Calculated properties

## Fe4Ga3Si (Im-3m)
RPA@PBEsol results
remark: doubtful: it includes the strain energy of another functional's geometry
formation enthalpy: -0.11 eV atom⁻¹

## Cs2PdF3Br (Amm2), (001) in-plane biaxial strain of -1.5%
r2SCAN results
V/N: 25.8 A^3/atom

## C3H20N4O10 (Fmm2), at a pressure of 4 GPa
rVV10 results
remark: without LO-TO splitting
top zone-centre optical mode: 3373 1/cm

## Lu3CuGeS7 (P63), at a pressure of 7.5 GPa
HSE06 results
calculated band gap Eg: 2.80 eV